| Crystal | Symmetry | Case | Theory | Remark | Result |
|---|---|---|---|---|---|
| cubic ZnS | - | P incorporated on the S sublattice (P$_{S}$), total spin moment of 0 μB in the +3 charge state and 1 μB in the +2 charge state | HSE06 | it has rearranged away from the named sites; one charge is never the lowest (negative U); from an extrapolated curve; such values missed their lab check | structural relaxation energy of the q = +3 state from the atomic positions of the q = +2 state 1.18 eV |
| fluorinated anatase TiO$_{2}$(101) at an F density of 10.3 per nm² | - | reaction TiH2* + 2 F* → Ti vacancy + TiH2F2(g) at a top Ti atom (originally bonded to 4 O and 2 F), 1.16 nm² supercell | ωB97M-V//r2SCAN+rVV10 | not checked against measurements; a state may be metastable | energy change on desorption of the etch product 4.17 eV |
| (110) MgF$_{2}$ surface | - | ligand transfer F* + AlCl(CH3)2 → CH3* + AlFCl(CH3), which hands CH3 to a top Mg atom (originally bonded to 5 F), 1.58 nm² supercell | rev-vdW-DF2//r2SCAN+rVV10 | r2SCAN+rVV10 missed its lab check on barriers; a higher saddle may lie on the way; a lower path may exist; the barrier may be largely the molecule's release from another site; the product has a lower form; the saddle may be that of another motion | overall barrier height with desorption, max(E$_{j}$ − E$_{i}$) for state j after state i 3.63 eV |
| ZB GaAs | - | O–vacancy defect pair (O$_{As}$–V$_{As}$), spin magnetic moments of 1 and 0 μB in charge states +1 and 0, respectively, metastable in charge state +1 | HISS | one charge is never the lowest (negative U); one vibration describes it poorly; from an extrapolated curve; such values missed their lab check | dimensionless Huang–Rhys coupling constant S for the defect relaxing in charge state +1 from its charge 0 geometry 64 |
| silicon (100) surface in the 2×1 reconstruction with one fluorine atom bonded to each dimer atom | - | surface F atom (bonded to Si, and to Al of the adsorbate; 0.1 Å above the adsorbate-free surface's top heavy atom) beside intact adsorbed AlMe2Cl, adsorption density 0.85 nm⁻² | PBEsol ΔSCF on r2SCAN+rVV10 geometries | its lab check passed, but had no case like this; at best metastable, as a reacted form is lower | F 1s core ionization energy (relative to the vacuum level of the surface with no adsorbate, calibrated using one experimental peak) 692.89 eV |
| wurtzite GaN | #186 | O–vacancy defect pair (O$_{N}$–V$_{N}$), spin magnetic moments of 0 and 1 μB in charge states +2 and +1, respectively, metastable in charge state +2 | r2SCAN | the pair isn't bound at some charges; this method missed its lab check | double donor level (+2/+1) above E$_{v}$ 1.80 eV; double donor level (+2/+1) below E$_{c}$ 0.56 eV |
| a 5-atom Ta cluster on monolayer MoTe2 | - | unreacted with the surface | r2SCAN+rVV10 | this method missed its lab check; the flat form isn't level | heaped or upright minus flat-lying energy difference -2.15 eV |
| Ru at the Σ9 (221)[1-10] symmetric tilt grain boundary in fcc Ir | - | 1.13 solute atoms per nm² | r2SCAN | this method missed its lab check | lowest segregation energy E$_{seg}$,min with respect to the most stable solute site in bulk Ir (negative if bound) -0.06 eV |
| aqueous complexation reaction [V(H$_{2}$O)$_{6}$]³⁺ + C$_{5}$H$_{7}$O$_{2}$⁻ = [V(C$_{5}$H$_{7}$O$_{2}$)(H$_{2}$O)$_{4}$]²⁺ + 2 H$_{2}$O | - | ligand, in any protonation state: acetylacetonate | ωB97M-V/SMD//B3LYP-D4 with no outer waters | this method missed its lab check; the method's mean absolute error on like measurements is 9.3 log units | log10 of the stability constant at 25 °C 26.3; standard-state reaction Gibbs free energy (25 °C) -149.9 kJ mol⁻¹ |
| AuAl$_{2}$ | #225 | vacancy-mediated migration of Sb, replacing aluminum, with an aluminum-site vacancy as its partner | RPBE on r2SCAN geometries | the same calculation in r2SCAN missed its lab check | diffusion activation energy at constant vacancy concentration 0.42 eV |
| reaction Ni(Me-amd)2(g) → Ni(s) + 1/2 C2H4(g) + 4 HCN(g) + 3 CH4(g) | - | Me-amd: N,N'-dimethylacetamidinate | RPBE//rev-vdW-DF2 | this method missed its lab check, putting depositions too far uphill | electronic energy change of the reaction, ΔE 1.92 eV; reaction free energy ΔG(T = 200 °C, p$_{i}$ = 1 bar for each gas) -3.24 eV; reaction free energy ΔG(T = 300 °C, p$_{i}$ = 1 bar for each gas) -4.19 eV; reaction free energy ΔG(T = 400 °C, p$_{i}$ = 1 bar for each gas) -5.13 eV |
| amorphous indium gallium zinc oxide with an atomic ratio of In:Ga:Zn = 3:2:1 | - | O atom (bonded to 3 In and 1 Ga at 2.08 to 2.24 Å), quenched, defect-free, sample ID 8 | r2SCAN | such values missed their lab check; a learned potential made the glass; the sign means little, as η is near 1 | nuclear quadrupole coupling constant C_Q of ¹⁷O -2.41 MHz; quadrupolar asymmetry parameter η$_{Q}$ 0.98 |
| Mo$_{3}$Si | #223 | Na incorporated on the Mo sublattice (Na$_{Mo}$), rich limits from the elemental reference phases or the onset of spontaneous vacancy formation, neglecting secondary compound phases | optB86b-vdW on r2SCAN geometries | not checked against measurements | solution energy of Na under Mo-rich conditions, relative to bulk Na 3.28 eV; solution energy of Na under Si-rich conditions, relative to bulk Na 2.88 eV |
| adsorbate-free RuAl(110) | - | ordered monolayer of the carboxylic acid C7H5F9O2 (R-COOH → RCOO* + ½ H2, R = 1H,1H,2H,2H-perfluorohexyl), molecules packed at 2.66 per nm², 1 to a cell | optB88-vdW on rev-vdW-DF2 geometries | not checked against measurements; r2SCAN+rVV10's magnetism here may be an artefact; noisy by about 0.05 eV | work function Φ of the uncoated substrate 4.91 eV |
| a-HfO$_{2}$ functionalized with OH at 6.7 groups/nm² | - | N atom (in C7H12HfNO; bonded to 2 C and Hf) of the adsorbed product of the step O-Hf(C5H5)(NMe2)2* + H2O → O-Hf(C5H5)(NMe2)(OH)* + HNMe2 (earlier: HfCp(NMe2)3 binds at O-H and loses NMe2 as HNMe2), adsorption density 0.84 nm⁻² | HSE06 ΔSCF on r2SCAN+rVV10 geometries | not checked against measurements; one small patch, and a learned potential made the glass; the product may have lower forms | nitrogen 1s core-electron binding-energy shift relative to N bonded to 2 C and Hf in gaseous HfCp(NMe2)3, averaged over 3 such atoms -0.84 eV |
| HfN(100) + 29.4 F/nm² (adsorbed on the bare surface) | - | reaction F(g) → F(surface), 0.81 nm² supercell | RPBE//r2SCAN+rVV10 | not checked against measurements; a rebuilt layer, which a real surface needn't reach; the slab may be too thin | average reaction energy from zero to this coverage -4.80 eV |
| splitting of the silicon model compound SiF$_{3}$-SiH$_{2}$F at the Si-Si bond by the HF$_{2}$⁻ anion in water | - | 3 extra explicit H2O, [etchant] = 1 M, associative pathway | DLPNO-CCSD(T)/CBS//B3LYP-D4 plus ωB97M-V/SMD solvation | this method missed its lab check | ΔG‡ at 25 °C (maximum rise in G from the reactants or any prior minimum) 65.5 kJ mol⁻¹; base-10 logarithm of the per-bond Eyring rate in s⁻¹ at 25 °C and an etchant concentration of 1 mol L⁻¹ 1.3 |
| HO$_{2}$⁻-driven aqueous oxidation of Si-H in the SiH$_{2}$(NH$_{2}$)-H model cluster of hydrogen-rich nitride or polysilazane | - | multistep oxidation in 1 M etchant with 3 extra explicit solvent waters | LC-ωPBE-D3(BJ)/SMD//B3LYP-D4 | this method missed its lab check | Gibbs energy of the fourth transition state relative to the separated reactants (H-O forms, Si-H breaks and O-O breaks, 25 °C) 75.0 kJ/mol; G$_{rel}$ of the product complex (25 °C, reference: infinitely separated reactants) -441.1 kJ mol⁻¹ |
| α-cristobalite SiO$_{2}$ (101) with silanol number α$_{OH}$ = 4.9 nm⁻² (single silanols) | - | Fe atom (in C4FeO4; bonded to 4 C, and to O of the surface) of the adsorbed product of the step Fe(CO)5 → Fe(CO)4* + CO, adsorption density 0.61 nm⁻² | HSE06 ΔSCF on r2SCAN+rVV10 geometries | not checked against measurements; the product may have lower forms; less sure, as electrons probably drifted into a level that the hole pulls down; less sure for a transition metal in a compound | Fe 2p3/2 chemical shift referenced to the iron atom bonded to 5 C in the free Fe(CO)$_{5}$ molecule -1.51 eV |
| amorphous La2O3 | - | reaction La-O + H2O → La-OH + H-O of one molecule with one La-O bond, at one 2.34 Å bond picked as typical, with the attacked La bonded to 7 O, and the leaving O to 4 La at angles of 96°, 102° and 102° to the bond | r2SCAN+rVV10 | this method missed its lab check on reaction energies; a learned potential made the glass; other bonds change too; the search is unsure in glasses with a metal; the attacked bond doesn't fully break; the search may have missed a lower form | ΔG$_{rxn}$ (25 °C, each gas at 1 bar) 0.03 eV; ΔG$_{rxn}$ (400 °C, each gas at 1 bar) 0.70 eV; ΔG$_{rxn}$ (900 °C, each gas at 1 bar) 1.54 eV |
| InAs | #216 | shear plane (111), shear direction [11-2], remaining stresses zero | PBEsol | not checked against measurements | γ$_{eng}$ at τ$_{peak}$ 31.5 % |
| beta-Ga2O3 | C2/m | In on Ga's site next to S on O's site, charge +1, spin 1/2, on the O site with 3 Ga at a mean 1.91 Å and the Ga site with 6 O at a mean 2.00 Å, about C1 symmetry, nucleus: Ga with 5 O at 1.93 to 2.08 Å and 1 S at 2.34 Å, 2.34 Å from the atom with the most spin | DD-PBE0 on HSE06 geometries | this charge is never the stable one | nuclear quadrupole coupling constant (NQCC) of gallium-69 -8.14 MHz; atomic spin population (Voronoi partitioning) 0.000 electrons |
| sphalerite ZnTe | - | Mn interstitial (Mn$_{i}$) | r2SCAN+rVV10 with HSE06 band edges | a lower state may be missing; the guest may have taken a host atom's site | lowest stable defect charge state 0.00 e |
| wurtzite-type AlN with calcium substituted on 8.33% and tin on 8.33% of the cation sites | - | fully relaxed Al$_{40}$Ca$_{4}$Sn$_{4}$N$_{48}$ supercell, one special quasi-random structure | HSE06 on r2SCAN+rVV10 geometries | this method missed its lab check | computed E$_{g}$ (counting any defect levels) 3.3 eV |
| Rh(110) with one top-layer Rh atom replaced by H | - | H against the vacancy wall, formation of the vacancy counted | BEEF-vdW on rescaled rev-vdW-DF2 geometries | the same calculation in rev-vdW-DF2 missed its lab check on pure metals | E$_{sub}$(H_Rh), references ½ H$_{2}$ gas and solid Rh 0.26 eV; segregation energy E$_{seg}$ with respect to the same type of site at a depth of 5.2 Å (negative if this site is favoured) -1.41 eV |
| amorphous InGaZnO4 (cooled at 3 K/ps) | - | O atom (neighbours Zn at 1.97 Å (which has 3 O), In at 2.16 Å (6 O), In at 2.22 Å (6 O), In at 2.34 Å (4 O); 2.93 Å from the defect) at an O vacancy with one H 4.1 Å away (charge 0; as H on metal; the missing O was bonded to 1 In, 1 Ga and 1 Zn; the metals nearest to the vacant site are In at 2.2 Å, Zn at 2.3 Å, In at 2.5 Å, Zn at 2.5 Å and Zn at 3.2 Å) | r2SCAN | a learned potential made the glass; the structure isn't a minimum in HSE06; it may ionize in a larger cell; this form is never the stable one in HSE06 | s-channel spin population in the atom's projector augmented-wave sphere 0.008 electrons; on-site p spin magnetisation within the PAW radius 0.031 electrons |
| the transition state of the gas-phase oxidative addition Ir(hfac)(CO)2 + HI → IrH(hfac)I(CO)2 | - | singlet path; hfac: hexafluoroacetylacetonate | ωB97X-D3(BJ) | - | absolute value of the imaginary frequency 189 1/cm; net Hirshfeld charge on the first reactant moiety 0.11 e |
| amorphous In-Ga-Zn oxide (In:Ga:Zn = 1:4:1) | - | O atom (bonded to 3 Ga; 3.43 Å from the defect) at an O vacancy (charge +2; the missing O was bonded to 3 Ga; nearest metals Ga at 2.4 Å, Ga at 2.8 Å, Ga at 2.9 Å, Ga at 3.2 Å and Ga at 3.3 Å) | LAK on r2SCAN geometries | such values missed their lab check; a learned potential made the glass; includes a lasting rearrangement of the glass | nuclear quadrupole coupling constant C_Q of ¹⁷O 5.58 MHz |
| gaseous Hf(OMe)4(SMe2) | - | name: (dimethyl sulfide)tetramethoxohafnium | ωB97M-V without VV10//ωB97X-D3(BJ) | not checked against measurements | static electronic polarizability (α$_{xx}$ + α$_{yy}$ + α$_{zz}$)/3 23.5 Å3 |
| AlN(10-10), with one OH on each top Al and one H on each top N | - | band of the antisymmetric C-H stretch of CH3 bonded to Si (6 modes per cell) at the reacting site after the step O-H* + SiMe3(NMe2) → O-SiMe3* + HNMe2, 0.9 nm² cell | r2SCAN+rVV10 | not checked against measurements; the product may have lower forms | out-of-plane IR intensity per cell 22 km/mol |
| shorted FeCAP made of (001)-oriented Pca21 Hf$_{0.5}$Zr$_{0.5}$O$_{2}$ and W(110) electrodes | - | 8 cation planes thick, ordered alloy, bcc W strained to fit the film, single domain, polarization counted from cubic fluorite, with Si in place of all the outermost cations at its top interface, polarized away from the top interface | LDA on r2SCAN+rVV10 geometries | the same calculation in HSE06 missed its lab check; an interface reacted | n-type SBH (polarization away from the interface) 1.57 eV |
| third transition state in the aqueous cleavage of the Hf-N bond of Hf(NH2)3-NHHf(NH2)3 (a cluster model of a nitrogen-rich nitride of Hf) by F⁻ | - | 3 further explicit waters, etchant at 1 mol/L, a path on which the metal first binds the new group; at this point: Hf-N breaks | ωB97M-V/SMD//B3LYP-D4 | - | Wiberg index of the scissile Hf–N bond to the leaving group 0.05; IAO atomic charge at the Hf centre 1.52 e; leaving N atom charge (IAO) -0.99 e |